{"formula": "MgSc3Au2", "sg": "P4/mmm", "case": "(101) surface, 13.0 Å film", "xc": "r2SCAN", "⟨dNN⟩ [Å]": 2.829, "geometric slab thickness excluding atomic radii [Å]": 11.48, "closest atom–atom distance [Å]": 2.721}
{"formula": "BaCa3Al8 intermetallic", "sg": "No. 8", "xc": "HSE06", "average DOS within approximately ±0.4 eV of the Fermi level [states/eV per atom]": 0.431}
{"formula": "CoGe2", "sg": "C2/m", "case": "(100) surface, 10.8 Å film", "xc": "HISS", "work function [eV]": 4.73}
{"formula": "zirconium tantalum germanide (Zr2Ta3Ge4)", "sg": "No. 14", "case": "(010) face, 10.4 Å film", "xc": "PET-OMAD-S (machine-learned potential)", "surface formation energy [J m⁻²]": 2.23}
{"formula": "Mg4PdBi intermetallic", "sg": "No. 15", "xc": "r2SCAN", "volume [Å^3/atom]": 22.9}
{"formula": "GdSF", "sg": "No. 129", "case": "V(Gd)× center, 24-atom cell", "xc": "PBEsol", "avg. 1NN radial relaxation around the defect (+ outward, − inward) [Å]": 0.181, "maximum host-atom displacement [Å]": 0.183}
{"formula": "molybdenum silicide (Mo2Si)", "sg": "No. 140", "case": "Nb(Mo) center, 1 in 16", "xc": "BEEF-vdW", "substitutional energy [eV]": -0.40}
{"formula": "calcium vanadium oxide (CaV2O6)", "sg": "No. 12", "case": "Ti(V) center, 1 in 6", "xc": "WC", "calculated largest energy gap near the Fermi level [eV]": 2.589, "calculated occupied-unoccupied gap [eV]": 0.242}
{"formula": "Sr2Au2Bi intermetallic", "sg": "No. 127", "case": "In(Au) center, 1 in 12", "xc": "r2SCAN", "average DOS within approximately ±0.4 eV of the Fermi level [states/eV per atom]": 0.491}
{"formula": "CaO4Cl2", "case": "sheet", "xc": "LDA", "calculated largest energy gap near the Fermi level [eV]": 2.901, "calculated occupied-unoccupied gap [eV]": 2.901}
{"formula": "PtNi6 intermetallic", "sg": "No. 166", "xc": "PET-OMat-S (machine-learned potential)", "heat of formation [eV atom⁻¹]": 0.04}
{"formula": "Sc2Pd3Al intermetallic", "sg": "No. 164", "case": "(10-10) face, 3.9 Å film", "xc": "HSEsol", "remark": "doubtful: it includes the strain energy of another functional's geometry", "surface formation energy [J m⁻²]": 1.65}